DFT results

## CuBSeS in I212121, #24, (1+1) SL
GW (G0W0@r²SCAN) results
median energy of the optical transitions: 5.938 eV